{"formula": "Br3RbV", "sg": "P63/mmc, #194", "xc": "r²SCAN", "remark": "not the ground state", "magnetic moment per atom [μ_B/atom]": 0.6}
{"formula": "CuIr2Zn3", "sg": "Cmmm, #65", "case": "fixed Ir2AuZn3 cell", "xc": "LDA", "near-Fermi-level density of states (DOS, window half-width ≈ 0.2 eV) [states/eV per atom]": 0.215}
{"formula": "AsPdY", "sg": "P63mc, #186", "xc": "PBEsol", "lowest q = 0 optical phonon frequency ν_opt (minus sign if imaginary) [1/cm]": 85.34}
{"formula": "LiNa2O4P", "sg": "I-42m, #121", "xc": "RPA@r2SCAN", "enthalpy of formation [eV atom⁻¹]": -2.4}
{"formula": "half-Heusler CoSbTi", "sg": "F-43m, #216", "case": "uniaxially strained by -2% along [110]", "xc": "LDA", "computed band gap Eg [eV]": 1.0}
{"formula": "GeO4Ti", "sg": "I-4m2, #119", "case": "biaxial ε∥ = -1%, (001) plane", "xc": "HSE06", "mean atomic volume [Å³/atom]": 11}
{"formula": "CoNiCu8", "sg": "P2/m", "xc": "SevenNet-l3i5 (machine-learned potential)", "enthalpy of formation [eV atom⁻¹]": 0.0}
{"formula": "Al4Sb3As", "sg": "R-3m", "case": "at 3 GPa", "xc": "r²SCAN", "unit-cell edge length a [Å]": 3.853, "c-axis lattice parameter [Å]": 39.72, "ρ [g cm⁻³]": 5.348, "average nearest-neighbor distance ⟨dNN⟩ [Å]": 2.735, "shortest Al–X distance (X in the first shell) [Å]": 2.637, "maximum first-shell Al–neighbour separation r_max [Å]": 2.856}